We ran PET-MAD-S 1.6 (machine-learned potential) on Ag2ZnGeSe2Te2 (P1) and found that its enthalpy of formation is -0.22 eV/atom.
When TaNbW4 (C2/m) is calculated with r²SCAN, the enthalpy of formation is -0.09 eV/atom.
We ran HSE06+D3(BJ) on As2SSe2 (C2/m) (remark: doubtful: it includes the strain energy of another functional's geometry) and found that its enthalpy of formation is -0.12 eV/atom.
We ran r²SCAN on AgIn4I5 (R-3m) and found that its enthalpy of formation is -0.56 eV/atom.
We ran r²SCAN on the Pd-Sn-Pb compound Pd9SnPb2 (P-3m1) and found that its enthalpy of formation is -0.37 eV/atom.
When Co3Cu4 (R3m) is calculated with GGA-PBEsol, the enthalpy of formation is 0.08 eV/atom.
When MnCr2GeSe6 (R3) is calculated with MACE-MPA-0 (machine-learned potential), the enthalpy of formation is -0.39 eV/atom.
When the Sr-Ag compound SrAg4 (I4/mmm) is calculated with vdW-DF3-opt2, the enthalpy of formation is -0.15 eV/atom.
When AgCr4MnSe8 (silver chromium manganese selenide) (F-43m) is calculated with SCAN+rVV10 (remark: doubtful: it includes the strain energy of another functional's geometry), the enthalpy of formation is -0.72 eV/atom.
When Sn9Ge3Si8 (C2) is calculated with PBEsol+D3 (remark: doubtful: it includes the strain energy of another functional's geometry), the enthalpy of formation is 0.12 eV/atom.
We ran r²SCAN on Pb2HFBr2 (P-4m2) and found that its enthalpy of formation is -1.17 eV/atom.
We ran PET-OMat-S (machine-learned potential) on the Ti-Nb-Ru compound Ti3NbRu2 (P4/mmm) and found that its enthalpy of formation is -0.49 eV/atom.
We ran optPBE-vdW on Sr2HfPbSe6 (P4mm) and found that its enthalpy of formation is -1.04 eV/atom.
We ran HSE on BaNbAs2 (barium niobium arsenide) (P6_3/mmc) (remark: doubtful: it includes the strain energy of another functional's geometry) and found that its enthalpy of formation is -0.82 eV/atom.
We ran LDA on LaCu3Sb2 (lanthanum copper antimonide) (P-3m1) (remark: doubtful: it includes the strain energy of another functional's geometry) and found that its enthalpy of formation is -0.36 eV/atom.
We ran LDA on the Nb-Ru-Cu compound NbRu2Cu (P4/mmm) (remark: doubtful: it includes the strain energy of another functional's geometry) and found that its enthalpy of formation is -0.06 eV/atom.
We ran GGA-PBEsol on Ga4Al3As7 (gallium aluminum arsenide) (C2) (C2 configuration, 48% heteroatomic pairs) and found that its enthalpy of formation is -0.36 eV/atom.
When UBi2O6 (P-3m1) is calculated with MS0, the enthalpy of formation is -2.06 eV/atom.
We ran HSE on Rb2LaYTe4 (rubidium lanthanum yttrium telluride) (P2/m) (remark: doubtful: it includes the strain energy of another functional's geometry) and found that its enthalpy of formation is -1.66 eV/atom.
When Cd3HgZn4Se8 (cadmium mercury zinc selenide) (R3m) is calculated with TM (remark: doubtful: it includes the strain energy of another functional's geometry), the enthalpy of formation is -0.48 eV/atom.
We ran SG4 on the Hf-V compound Hf8V (I4/mmm) (remark: doubtful: it includes the strain energy of another functional's geometry) and found that its enthalpy of formation is 0.17 eV/atom.
When Ti6Ga2O (titanium gallium oxide) (Fm-3m) is calculated with SevenNet-0 (machine-learned potential), the enthalpy of formation is -0.86 eV/atom.
When TiIrO3 (R3c) is calculated with r²SCAN, the enthalpy of formation is -1.87 eV/atom.
We ran SCAN on the Mg-Ir-Sn compound MgIrSn2 (Cmcm) (remark: doubtful: it includes the strain energy of another functional's geometry) and found that its enthalpy of formation is -0.40 eV/atom.
When the Y-Ag-Ga compound YAgGa (C2/m) is calculated with AM05 (remark: doubtful: it includes the strain energy of another functional's geometry), the enthalpy of formation is -0.54 eV/atom.
We ran SCAN+rVV10 on ScInAl2N4 (scandium indium aluminum nitride) (Cmmm) (remark: doubtful: it includes the strain energy of another functional's geometry) and found that its enthalpy of formation is -1.09 eV/atom.
When La2Y2Ge2O (I4/mmm) is calculated with SevenNet-0 (machine-learned potential), the enthalpy of formation is -1.48 eV/atom.
We ran r²SCAN on wurtz-stannite Ag2CdGeS4 and found that its enthalpy of formation is -0.45 eV/atom.
When Ba2Bi2O7 (Imma) is calculated with MACE-MPA-0 (machine-learned potential), the enthalpy of formation is -1.80 eV/atom.
When the Ni-Ag-Cu-In compound Ni2AgCu2In (P3m1) is calculated with WC (remark: doubtful: it includes the strain energy of another functional's geometry), the enthalpy of formation is 0.09 eV/atom.
We ran PET-OMat-S+D3(BJ) (machine-learned potential) on BaPdCl6 (barium palladium chloride) (R-3m) and found that its enthalpy of formation is -1.48 eV/atom.
When the Sc-Pt-Cu compound ScPt2Cu (P4/mmm) is calculated with PET-OMAD-S (machine-learned potential), the enthalpy of formation is -0.90 eV/atom.